Computed values

adsorbate reaction HI* + Cl* ⟶ HCl* + I* on the (0001) surface of ruthenium
functional: harmonic transition-state theory on RPBE//rev-vdW-DF2
remark: a lower minimum lies just before the saddle
log10 of the forward rate constant in s⁻¹ at 200 °C, per site at unit coverages: 11.2
log10 of the forward rate constant in s⁻¹ at 300 °C, per site at unit coverages: 11.4
log10 of the forward rate constant in s⁻¹ at 400 °C, per site at unit coverages: 11.6